| compound | symmetry | functional | bulk modulus B0 [GPa] |
|---|---|---|---|
| CuNiCo4 | F-43m, #216 | MACE-MPA-0 (machine-learned potential) | 201 |
| La2Co5NiCu4 | Cmmm, #65 | PET-OMat-S (machine-learned potential) | 115 |
| NbMoNiAl | F-43m, #216 | HSE06 | 193 |
| LuTaS4 | P2/c, #13 | MACE-MPA-0 (machine-learned potential) | 69 |
| AuAlS2 | R-3m, #166 | PET-MAD-S 1.6 (machine-learned potential) | 83 |
| InGa2AsP2 | I-4m2, #119 | PET-MAD-S 1.6 (machine-learned potential) | 67 |
| Hf2ZrPbO8 | I-4, #82 | PBEsol | 186 |
| NaTaN2 | R-3m, #166 | PET-OMAD-S (machine-learned potential) | 136 |
| BeZn4Se5 | I-4 | PET-OMat-S+D3(BJ) (machine-learned potential) | 66 |
| Be2Hg2SeS3 | Pm | optPBE-vdW | 63 |
| BaSr7Sn16 | Pm, #6 | PET-OMAD-S (machine-learned potential) | 26 |
| TaOBr2I | C2/m, #12 | SevenNet-l3i5+D3(BJ) (machine-learned potential) | 23 |
| VAu | Pmma, #51 | LDA | 220 |
| CsCl-type ScIr | - | PBEsol | 184 |
| LuBiO4 | C2/c, #15 | PBEsol | 144 |
| Ni3Ag2Bi | P-6m2, #187 | HSE06 | 107 |
| RbKMgCl4 | I4mm | PBEsol | 23 |
| BaMgBiBr | R-3m, #166 | PET-OMAD-S (machine-learned potential) | 29 |
| NbAu2 | I4/mmm, #139 | WC | 196 |
| Ba3AlO | Pm-3m, #221 | SevenNet-0 (machine-learned potential) | 36 |
| Sc2In2GaN5 | R-3m, #166 | MACE-MPA-0 (machine-learned potential) | 179 |
| HfTiNbSn | P4mm, #99 | HSE06 | 132 |
| HfPtCuIn | F-43m, #216 | PBEsol | 165 |
| CaYCuZn | F-43m | PBEsol | 57 |